DFT results

formula  symmetry  method  remark  result
ZrO(SeO3)  Pnma  r2SCAN  -  theoretical smallest direct band-gap energy E_g,dir 4.69 eV
vaterite-type ErBO3  C2/c  HSE06  4f levels left out  theoretical smallest direct band-gap energy E_g,dir 7.48 eV
Ca4CoHf5Ti5TaO28  P1  HSE06  -  theoretical smallest direct band-gap energy E_g,dir 4.24 eV; theoretical E_g (with SOC) 4.20 eV
Ba4HfBi4  P-43n  HSE06  -  theoretical smallest direct band-gap energy E_g,dir 1.43 eV